Calculated properties

| Formula | Symmetry | Theory | Cell volume per atom [Å3/atom] |
|---|---|---|---|
| TaWMo$_{2}$Co$_{12}$ | P$\bar{6}$m2, No. 187 | EAM (force field) | 12.2 |